Q: What does DFT (LDA) give for trigonal TiGe3O8 in No. 156 (remark: doubtful: the cell and its end members may not have kept one structure)?
A: The mixing energy relative to TiO2 and GeO2 in the P63/mmc structure is -21.87 meV atom⁻¹.

Q: What does DFT (LDA) give for trigonal Ti3GeO8 in No. 156 (remark: doubtful: the cell and its end members may not have kept one structure)?
A: The mixing energy relative to TiO2 and GeO2 in the P63/mmc structure is -25.07 meV atom⁻¹.